First-principles data

Within BLYP, WC-type RuB is found to have a DOS near E$_F$ (about ±0.2 eV) of 0.320 states/eV per atom and an average Fermi velocity of 6.042 10⁵ m/s.
AlGa$_3$P$_2$Sb$_2$ [Amm2] was studied in DFT-r2SCAN, where its density equals 4.608 g/cm^3, its mean NN distance equals 2.468 Å, its cell parameter a equals 4.099 Å, its lattice parameter b equals 8.189 Å, its cell parameter along the c axis equals 11.63 Å and its Sb-site bond length averaged over the 4 nearest neighbours equals 2.604 Å.
PtNi$_3$Fe$_2$ [P4/mmm] was studied in DFT-PBEsol, where its net magnetic moment μ equals 1.23 Bohr magnetons per atom.
Ni$_3$Si [Pm$\bar{3}$m] (uniaxial strain ∥ [110]: -1%) was studied in GFN1-xTB (tight binding), where its lowest Γ-point phonon frequency excluding acoustic modes (imaginary reported as negative) equals -48.82 cm-1.
Within DFT-PBEsol, Cd$_2$Sn$_2$SeTe$_3$ [Pm] (remark: doubtful) is found to have a static ε$_r$ of 22.6.
InHf$_3$N [Pm$\bar{3}$m] was studied in MACE-MPA-0 (machine-learned potential) (remark: without LO-TO splitting), where its highest optical phonon frequency at Γ equals 331 cm-1.
AlB$_5$P$_5$As [Pm] (uniaxial strain ∥ [010]: +2%) was studied in rMS-RPBEl, where its average volume per atom equals 13.7 Å^3/atom.
SnTi$_3$O$_8$ [Immm] was studied in DFT-r2SCAN, where its ⟨ε$_∞$⟩ equals 6.091 and its long-wavelength refractive index n$_∞$ averaged over polarisation directions equals 2.468.
CaH$_2$ [P4$_2$/mnm] was studied in DFT-r2SCAN, where its formation energy equals -0.55 eV/atom. Measurements on CaH2 (Pnma) find a formation enthalpy of -192.5 kJ/mol (combustion or solution calorimetry).
Within SevenNet-l3i5 (machine-learned potential), Al$_2$NbTi$_5$C$_4$ [P3m1] (remark: without LO-TO splitting) is found to have a highest optical phonon frequency at Γ of 683 cm-1.
Within DFT-PBEsol, Cd$_2$RbBO$_3$Cl$_2$ [R32] is found to have an electron effective mass m* of 0.51 m₀.
AlGaNAs [Cc] was studied in DFT-r2SCAN, where its formation energy equals -0.65 eV/atom.
Within PET-OMat-S (machine-learned potential), GaCu$_5$ [Cmmm] (ε$_{biax}$ = +1% in the (001) plane) is found to have an average volume per atom of 12.4 Å^3/atom.
NiCu [I41/amd] was studied in DFT-r2SCAN, where its 300 K lattice-scattering resistivity in the basal plane equals 5.843 micro-ohm cm, its phonon resistivity ρ$_{ph}$ parallel to c at room temperature equals 8.628 micro-ohm cm, its λ$_{ep}$ equals 0.094 and its mean free path l$_e$ of conduction electrons at room temperature equals 21.69 nm.
Al3P2Sb [P-4m2] was studied in DFT-r2SCAN (remark: without LO-TO splitting), where its highest optical phonon frequency at Γ equals 446 cm-1.
Ti$_2$ZrHfS$_8$ [P3m1] (uniaxial strain ∥ [11$\bar{2}$0]: -2%) was studied in MACE-MPA-0+D3(BJ) (machine-learned potential), where its total energy per atom referenced to zero strain equals 3.728 meV/atom and its uniaxial tensile stress (negative in compression) equals -2.959 GPa.